First-principles data

With DFT-LDA, we obtain for the (101̄0) surface plane of hexagonal niobium gallium carbide (space group #194) (t_film = 5.4 Å) a work function of 4.57 eV. Calculations on the (11-20) surface of PtCoO2 (space group R-3m) (4.2 Å film) with PBE+U yield a work function of 4.67 eV. Calculations on Te on the Cl site (Te_Cl) in a sheet of Fe₂AsCl (dopant: Te, 11.1%) with DFT (PBEsol) (remark: doubtful) yield a work function of 5.14 eV. With DFT (PBE), we obtain for a (11-20) film of AgAl (thickness ~9 Å, Ga replacing the outermost Al atoms) a work function of 4.07 eV. With DFT (PBEsol), we obtain for a (0001) film of HfTi₃ (≈9-Å-thick layer) a work function of 4.47 eV. With PBE+D3(BJ), we obtain for the (001) surface plane of tetragonal dicopper antimonide (space group #129) (t_film = 18.4 Å) a work function of 4.32 eV. With r2SCAN meta-GGA, we obtain for the (100) surface plane of epsilon-Ag₃Sn (space group #59) (t_film = 4.8 Å) a work function of 4.36 eV. With vdW-DF-C09, we obtain for the (100) surface of SrAgCoAs2 (space group P4/nmm) (6.5 Å film) a work function of 3.57 eV. With DFT (PBE), we obtain for the (110) surface plane of tetragonal NbMnN (space group #109) (t_film = 4.5 Å) a work function of 3.47 eV. With DFT (PBE), we obtain for the (112̄0) surface plane of rhombohedral Ti₂CN (space group #166) (t_film = 4.5 Å) a work function of 3.87 eV. With DFT (PBEsol), we obtain for the (010) surface of Pt2Mo-type VNi2 (space group Immm) (8.8 Å film) a work function of 4.63 eV. Calculations on the (112̄0) surface plane of hexagonal Y₂Sc₂Si₃ (space group #187) (t_film = 11.8 Å) with r2SCAN meta-GGA yield a work function of 3.67 eV. With DFT (PBE), we obtain for a sheet of NaIn₂Ga₃O₆ (remark: doubtful) a work function of 4.11 eV. Calculations on the (001) surface plane of FeSi-type cobalt monosilicide (t_film = 6.7 Å) with DFT (PBE) yield a work function of 4.57 eV. In the lab, CoSi (P213) shows a work function of 4.87 eV (polycrystal). Calculations on a (001) film of MgPt₂Al (≈10-Å-thick layer with the outermost Mg substituted by Cd, indices in the ordered crystal's lattice basis) with DFT (PBEsol) yield a work function of 4.45 eV. Calculations on the (110) surface plane of cubic CuGaAl (space group #216) (t_film = 8.1 Å) with PBE+D4 yield a work function of 4.61 eV. With DFT-LDA, we obtain for the (001) surface of IrPt4 (space group I4/m) (3.9 Å film) a work function of 6.03 eV. With AM05, we obtain for the (100) surface plane of C16 Al₂Cu (t_film = 5.9 Å) a work function of 4.35 eV. Calculations on the (111) surface plane of cubic Rb₂SbCl₆ (space group #225) (t_film = 5.8 Å) with r2SCAN meta-GGA yield a work function of 5.27 eV. Calculations on a sheet of monoclinic NbSnS₂Se₂ (space group #6) (2-layer slab) with r²SCAN+rVV10 yield a work function of 5.56 eV. Calculations on the (100) surface plane of orthorhombic Pt₂GeSi (space group #31) (t_film = 3.7 Å) with DFT (PBEsol) yield a work function of 4.90 eV. Calculations on the (110) surface plane of tetragonal FeCu (space group #123) (t_film = 3.5 Å) with DFT (PBEsol) yield a work function of 4.63 eV. With DFT (PBEsol), we obtain for the (100) surface plane of monoclinic MgZn₄O₅ (space group #12) (t_film = 17.4 Å) a work function of 4.93 eV. With optB88-vdW, we obtain for a (100) film of NaGa₄ (≈8-Å-thick layer) a work function of 4.01 eV. Calculations on the (112̄0) surface plane of rhombohedral MoSiC₂ (space group #160) (t_film = 6.2 Å) with DFT (PBE) yield a work function of 4.56 eV. With AM05, we obtain for the (112̄0) surface plane of rhombohedral CoCu (space group #166) (t_film = 4.9 Å) a work function of 4.21 eV. With DFT (PBE), we obtain for a (110) film of CoFe (thickness ~10 Å, Mo replacing the outermost Fe atoms) a work function of 4.54 eV. With r2SCAN meta-GGA, we obtain for the (11-20) surface of Hf2TiCN2 (space group P3m1) (7.9 Å film) a work function of 3.16 eV. With r²SCAN+D3(BJ)-ATM, we obtain for the (101̄0) surface plane of trigonal Bi₂Se (space group #164) (t_film = 7.2 Å) a work function of 3.89 eV. With DFT (PBEsol), we obtain for the (100) surface plane of rutile-type palladium difluoride (space group #136) (t_film = 7.2 Å) a work function of 6.62 eV. Calculations on the (100) surface plane of costibite (cobalt sulfoantimonide) (t_film = 9.0 Å) with DFT (PBEsol) yield a work function of 4.84 eV. Calculations on the (110) surface of SnSi2 (space group I4/mmm) (9.4 Å film) with DFT (PBEsol) yield a work function of 4.34 eV.